{"formula": "ReS₄W", "sg": "No. 187", "xc": "r2SCAN+rVV10", "net magnetic moment μ [μB per atom]": 0.16}